We ran r2SCAN+rVV10 on a free-standing HfO2 slab (parent phase: monoclinic P21/c, orientation: (100), cation layers: 6) (each surface carrying 4 added H2O per 27 Å²) (remark: the same calculation in HSE06 missed its lab check; some molecules are loosely bound and turn easily; sensitive to the arrangement of H; the k-mesh can miss a band edge) and found that its ionisation energy (from the bulk band edge, mean of both faces) is 7.74 eV.

We ran r2SCAN+rVV10 on a polar o-phase (Pca21) ZrO2 (100) film with 2 layers of metal ions and vacuum on both sides (polar along c, each face carrying 2 H2O per 26 Å² surface cell) (remark: the same calculation in HSE06 missed its lab check; sensitive to the arrangement of H; the k-mesh can miss a band edge) and found that its ionisation energy (from the bulk band edge, mean of both faces) is 6.14 eV.

We ran HSE06 on r2SCAN+rVV10 geometries on an unsupported 6-cation-layer Hf0.5Zr0.5O2 (110) slab cleaved from the tetragonal P42/nmc phase (3.6 x 3.6 x 5.2 Å reference cell for hkl, interleaved Hf and Zr planes, top and bottom surfaces each with 2 NH3 adsorbed per 26 Å² cell) (remark: not checked against measurements; it may have no barrier to the lower form; sensitive to the arrangement of H; only metastable; the k-mesh can miss a band edge) and found that its ionisation energy (mean of both faces) is 5.54 eV, its electron affinity (mean of both faces) is 0.75 eV and its calculated band gap (counting any surface states) is 4.79 eV.